amorphous SiO2 with 4.1 OH per nm², reaction Mo(MeCp)(CO)2(NO) → Mo(MeCp)(CO)(NO)* + CO (Mo(MeCp)(CO)2(NO) = dicarbonyl(methylcyclopentadienyl)(nitrosyl)molybdenum) at a full inhibitor layer of acetic acid (bound by AcOH + OH* → C2H3O2* + H2O; 3.4 per nm²), less one molecule per cell,, 1.45 nm² cell by rev-vdW-DF2//r2SCAN+rVV10 (remark: not checked against measurements; one patch of a glass that a learned potential made; the slab has a lower form) → ΔE_r for forming the adsorbed products from the non-interacting reactants 1.15 eV, reaction energy between isolated reactants and isolated products 1.25 eV
amorphous HfO2 surface with an OH density of 6.7 nm⁻², reaction [C4H9S]* + Y(MeCp)3 → MeCp* + [C4H9S]Y(MeCp)2 (Y(MeCp)3 = tris(methylcyclopentadienyl)yttrium) at a full inhibitor layer of butanethiol (bound by BuSH + OH* → C4H9S* + H2O; 3.3 per nm²), less one molecule per cell,, 1.19 nm² supercell by ωB97M-V//r2SCAN+rVV10 (remark: not checked against measurements; one patch of a glass that a learned potential made; the separated products may be too high) → reaction energy between isolated reactants and isolated products 1.90 eV